Simulation summary

monoclinic ZrO2 (P21/c), Cu on Zr's site, net spin 1 μB at charge 0 and 0 μB at charge -1; HISS (remark: the spin is unsure; a lower electronic state was found; the host also self-traps holes; such values missed their lab check); vertical luminescence energy for valence-band hole capture, initial defect charge -1 0.15 eV; vertical photoionization energy for hole emission from charge state 0 3.23 eV
monoclinic HfO2 (P21/c), W on Hf's site next to a vacancy of O, on the O site with 4 Hf neighbours at a mean 2.20 Å, net spin 1 μB at charge +1 and 2 μB at charge 0; r2SCAN (remark: the host also self-traps holes; such energies were too low in their lab check); vertical luminescence energy for valence-band hole capture, initial defect charge 0 2.23 eV; vertical photoionization energy for hole emission from charge state +1 3.83 eV
4H-silicon carbide (P63mc, No. 186), carbon–vacancy complex (C_Si–v_Si), on a hexagonal Si lattice site and a quasi-cubic Si lattice site, respectively, total spin moment 3 μB in the -1 charge state and 2 μB in the -2 charge state; DD-r2SCAN (remark: the spin is unsure; such values missed their lab check); vertical emission energy for recombination of a conduction band electron with the defect in charge state -1 0.61 eV; vertical defect-to-conduction-band transition energy, initial charge -2 1.29 eV; vertical luminescence energy for valence-band hole capture, initial defect charge -2 2.22 eV; vertical photoionization energy for hole emission from charge state -1 2.89 eV
α-quartz silica (P3221, No. 154), magnesium–lithium complex (Mg_Si–Li_i), M_tot = 1 μ_B at q = 0, M_tot = 0 μ_B at q = -1; r2SCAN (remark: such energies were too low in their lab check); vertical emission energy for recombination of a conduction band electron with the defect in charge state 0 4.52 eV; vertical defect-to-conduction-band transition energy, initial charge -1 5.94 eV; vertical luminescence energy for valence-band hole capture, initial defect charge -1 0.66 eV; vertical photoionization energy for hole emission from charge state 0 2.08 eV
wurtzite AlN (P63mc), Si on Al's site next to a vacancy of Al, net spin 2 μB at charge +2 and 3 μB at charge +1, in a metastable form at charge +2; HISS (remark: may be a broken-symmetry spin state; the spin is unsure; the pair isn't bound at some charges; such values missed their lab check); vertical emission energy for recombination of a conduction band electron with the defect in charge state +2 5.00 eV; vertical photoionization energy for hole emission from charge state +2 1.61 eV
HZO (Pc, No. 7), hafnium-site iron (Fe_Hf), M_tot = 5 μ_B at q = -1, M_tot = 4 μ_B at q = -2; HSE06 (remark: the host also self-traps holes; such energies were too low in their lab check); vertical luminescence energy for valence-band hole capture, initial defect charge -2 2.39 eV; vertical photoionization energy for hole emission from charge state -1 4.35 eV
monoclinic gallium(III) oxide, gallium-site niobium (Nb_Ga), on Ga bonded to 6 O at 2.00 Å on average, magnetization 0 μB per cell at charge +2 and 1 μB per cell at charge +1; DD-r2SCAN (remark: such values missed their lab check); vertical emission energy for recombination of a conduction band electron with the defect in charge state +2 0.76 eV; vertical defect-to-conduction-band transition energy, initial charge +1 3.06 eV
gallium nitride, iron–nitrogen complex (Fe_Ga–N_i), total magnetic moment 3 μB for q = +1 and 4 μB for q = 0, metastable configuration at q = +1; HISS (remark: may be a broken-symmetry spin state; such values missed their lab check); vertical emission energy for recombination of a conduction band electron with the defect in charge state +1 1.48 eV; vertical defect-to-conduction-band transition energy, initial charge 0 2.83 eV; vertical luminescence energy for valence-band hole capture, initial defect charge 0 1.23 eV; vertical photoionization energy for hole emission from charge state +1 2.58 eV
alpha-aluminum oxide, carbon–hydrogen complex (C_O–H_i), total magnetic moment 0 μB for q = +3 and 1 μB for q = +2, metastable configuration at q = +2; r2SCAN (remark: it has rearranged away from the named sites; one charge is never the lowest (negative U); such energies were too low in their lab check); vertical emission energy for recombination of a conduction band electron with the defect in charge state +3 1.23 eV; vertical photoionization energy for hole emission from charge state +3 5.92 eV
gallium arsenide, gallium-site copper (Cu_Ga), M_tot = 1 μ_B at q = -1, M_tot = 0 μ_B at q = -2; HISS (remark: such values missed their lab check); vertical emission energy for recombination of a conduction band electron with the defect in charge state -1 1.00 eV; vertical defect-to-conduction-band transition energy, initial charge -2 1.24 eV; vertical luminescence energy for valence-band hole capture, initial defect charge -2 0.48 eV; vertical photoionization energy for hole emission from charge state -1 0.72 eV